DFT results

AgCdTe4 in P21/c was studied in DFT-r2SCAN, where its average volume per atom equals 30.1 Å^3/atom. Nb3Mo3Al2 in R32 was studied in DFT-r2SCAN, where its width of the spectral range with hyperbolic behavior equals 0.00 eV, its chroma C* equals 2, its CIE L* equals 79.4, its CIELAB red–green component equals 2, its CIELAB yellow-blue coordinate b* equals -1 and its smallest principal plasma frequency ħω_p equals 2.91 eV. Zn2SbI in I-42d was studied in phonons at Γ and the response to a field (r²SCAN), where its static dielectric constant ε_s (AMSET input) equals 13.5 and its polar phonon effective energy ħω_eff equals 13 meV. Li4P2O7 (lithium pyrophosphate) in P-1 was studied in DFT-HSE06, where its computed E_g (direct) equals 7.69 eV, its calculated density equals 2.34 g/cc and its ΔE vs. competing phases equals -10 meV/atom. Within DFT-PBEsol, chalcopyrite silver indium sulfide (temperature: 300) is found to have a lattice thermal conductivity along the most conductive direction at 300 K from the Boltzmann transport equation with PBEsol of 1.52 W/(m·K), an average κ_L at 300 K without isotope scattering (PBEsol, phonon BTE) of 1.44 W/(m·K), a relative contribution of four-phonon processes to the scattering of heat-carrying modes at 300 K, from the Boltzmann transport equation with the PBEsol functional of 37.2 %, a MFP above which phonons contribute half of κ_L at 300 K from the Boltzmann transport equation with PBEsol of 36.7 nm, a κ_L along a at 300 K (PBEsol, phonon BTE) of 1.39 W/(m·K) and a κ_ph,b (300 K, PBEsol BTE) of 1.39 W/(m·K). Within DFT-r2SCAN, CuGeAsS in R3m is found to have a phonon mean free path at 50% cumulative lattice thermal conductivity at 300 K (BTE, r2SCAN) of 180.6 nm and a relative weight of four-phonon processes in the scattering of heat-conducting phonons at 300 K (r2SCAN Boltzmann transport) of 13.9 %. ZnMoTeO6 in P21212 was studied in r²SCAN+rVV10, where its calculated density equals 5.51 g/cc, its ΔE vs. competing phases equals 13 meV/atom and its cohesive energy equals 4.72 eV atom⁻¹. Measurements on ZnMoTeO6 (P21212) find a density of 5.3 g/cm³ (orthorhombic, directly measured, not from cell). monoclinic strontium orthosilicate was studied in DFT-r2SCAN, where its κ_L along a at 300 K (BTE, r2SCAN) equals 1.61 W/(m·K), its r2SCAN lattice thermal conductivity κ_L in the b direction at 300 K from the phonon Boltzmann equation equals 2.33 W/(m·K), its phonon thermal conductivity along the c axis at 300 K from r2SCAN Boltzmann transport calculations equals 1.60 W/(m·K), its phonon mean free path at 50% cumulative lattice thermal conductivity at 300 K (BTE, r2SCAN) equals 14.9 nm, its lattice contribution to the thermal conductivity at 300 K (directional average, single isotope per element, r2SCAN + BTE) equals 1.83 W/(m·K) and its relative weight of four-phonon processes in the scattering of heat-conducting phonons at 300 K (r2SCAN Boltzmann transport) equals 12.5 %. Within DFT-HSE06, In3AsP2 in Cc is found to have an E_f of -0.34 eV atom⁻¹. zinc-blende aluminum phosphide was studied in DFT-r2SCAN, where its κ_L along the highest-κ direction at 300 K (r2SCAN, BTE) equals 106.60 W/(m·K). Within DFT-PBEsol, Zr5Sb3S in P63/mcm is found to have an E_f of -1.06 eV atom⁻¹. Ti3CAs in Cmcm was studied in isotropic Eliashberg theory in r²SCAN, where its superconducting transition temperature from isotropic Eliashberg theory equals 0.0 K. PtAsP in P213 was studied in G0W0 with spin-orbit coupling, where its computed energy gap equals 1.12 eV. Ga2Si2O7 in P21/c was studied in DFT-r2SCAN, where its first-step mass uptake from ice equals 5.9 %. ZrNbO4F in P2221 was studied in DFT-r2SCAN, where its computed energy gap equals 3.60 eV. tetragonal lanthanum oxyfluoride was studied in DFT-r2SCAN, where its κ_L along the highest-κ direction at 300 K (r2SCAN, BTE) equals 8.40 W/(m·K). HgCd2Se3 in Cc was studied in AMSET without the carriers' screening of phonons (r²SCAN's bands fitted to HSE06's, with spin-orbit coupling), where its Fröhlich scattering fraction for holes in the impurity-free crystal at 300 K equals 95 %, its p-type power factor anisotropy at 300 K (AMSET, best-axis peak over worst-axis value at the same doping) equals 1.0, its AMSET best-axis power factor S²σ at optimal hole doping at 300 K equals 6.2 μW/(cm K²), its AMSET electrical conductivity at 300 K for a hole concentration of 10¹⁹ cm⁻³ equals 36 S/cm and its hole mobility at p = 10¹⁹ cm⁻³ and 300 K (AMSET) equals 22 cm² V⁻¹ s⁻¹. a (001)-oriented Cs2Cr3Te6 surface in C2/m was studied in DFT-r2SCAN, where its work function equals 1.29 eV. β-GaAlO3 was studied in r²SCANh, where its net magnetization equals 0.00 μB per atom. Within DFT-r2SCAN, a (0001)-oriented Re2C surface in R3m is found to have a surface energy per unit area of 3.37 J/m². Within Boltzmann equation in the hybrid HSE06, Cr2SiO4 (chromium(II) orthosilicate) in Fddd (temperature: 300) (remark: without scattering by spins) is found to have an average κ_L at 300 K (HSE06, BTE) of 14.73 W/(m·K), a lattice thermal conductivity along the least conductive direction at 300 K (BTE, HSE06) of 6.40 W/(m·K) and a lattice thermal conductivity anisotropy ratio κ_max/κ_min at 300 K (BTE, HSE06) of 3.61. Sc3As2S in Immm was studied in DFT-PBEsol, where its calculated density equals 4.64 g/cc, its ΔE vs. competing phases equals -3 meV/atom and its DOS at the Fermi level equals 0.28 per eV per atom. Within r²SCAN+rVV10, SrLaTe2 in P-3m1 is found to have a bulk modulus B of 47 GPa. InO in I4/mmm was studied in DFT-HSE06, where its computed E_g (direct) equals 1.64 eV. chalcopyrite lithium indium telluride was studied in AMSET without the carriers' screening of phonons (r²SCAN's bands fitted to HSE06's, with spin-orbit coupling), where its μ_p at 600 K from AMSET equals 14 cm² V⁻¹ s⁻¹, its maximum p-type power factor at 600 K from AMSET equals 9.7 μW/(cm K²), its AMSET-predicted Seebeck coefficient α at n_h = 10¹⁹ cm⁻³ and T = 600 K equals 399 uV/K, its peak p-type ZT at 600 K with an assumed lattice thermal conductivity equals 0.41, its hole mobility μ_h at 600 K along the second-highest-mobility axis (AMSET) equals 13 cm² V⁻¹ s⁻¹ and its Fröhlich scattering rate for holes in the pristine material at 600 K equals 163.9 per ps. Within r²SCAN+rVV10, Pr3O4Br in Cmcm is found to have a bulk modulus B of 99 GPa. Within r²SCAN, with independent particles, Y6O in Pnma is found to have a film extinction coefficient at 365 nm of 2.07 and an optical constant n of the film at a wavelength of 365 nm of 1.41. Ca3Cu2(AsO4)4 in P1 was studied in AMSET without the carriers' screening of phonons (r²SCAN's bands fitted to HSE06's, with spin-orbit coupling), where its fraction of electron scattering due to polar phonons in the pure crystal at 900 K equals 68 %, its n-type power factor anisotropy at 900 K (AMSET, best-axis peak over worst-axis value at the same doping) equals 9.2, its AMSET-calculated best-axis power factor (PF) at 900 K, maximized over electron concentration equals 0.1 μW/(cm K²), its n-type electrical conductivity from AMSET at a carrier density of 10¹⁹ cm⁻³ and T = 900 K equals 0.00 S/cm and its μ_n from AMSET at 900 K and 10¹⁹ electrons/cm³ equals 0.0 cm² V⁻¹ s⁻¹. CuCd2InS4 in I-42m was studied in Boltzmann equation in the hybrid HSE06, where its κ_C/(κ_P + κ_C) at 300 K (phonon BTE, HSE06) equals 1.82 %, its lattice thermal conductivity anisotropy ratio κ_max/κ_min at 300 K (BTE, HSE06) equals 1.10, its lattice thermal conductivity along the least conductive direction at 300 K (BTE, HSE06) equals 7.68 W/(m·K), its avg. phonon linewidth/frequency (300 K, BTE, HSE06) equals 2.16 % and its HSE06 lattice thermal conductivity κ_lat at 300 K, averaged over x, y and z equals 7.9 W/(m·K). AgZn2BO4 in I-42m was studied in DFT-r2SCAN, where its κ_L along a at 300 K (BTE, r2SCAN) equals 7.25 W/(m·K), its r2SCAN lattice thermal conductivity κ_L in the b direction at 300 K from the phonon Boltzmann equation equals 7.25 W/(m·K), its phonon thermal conductivity along the c axis at 300 K from r2SCAN Boltzmann transport calculations equals 5.29 W/(m·K), its phonon mean free path at 50% cumulative lattice thermal conductivity at 300 K (BTE, r2SCAN) equals 38.9 nm, its lattice contribution to the thermal conductivity at 300 K (directional average, single isotope per element, r2SCAN + BTE) equals 6.76 W/(m·K) and its relative weight of four-phonon processes in the scattering of heat-conducting phonons at 300 K (r2SCAN Boltzmann transport) equals 13.7 %. Within r²SCAN with the gap of HSE06, with independent particles, Sr3NiOs2O9 in P-3m1 is found to have a film extinction coefficient at 193 nm of 0.89 and an optical constant n of the film at a wavelength of 193 nm of 2.11. Within r²SCAN+rVV10, YCu2ScTe4 in P2/m is found to have a calculated density of 5.98 g/cc, a ΔE vs. competing phases of 29 meV/atom and a cohesive energy of 4.33 eV atom⁻¹.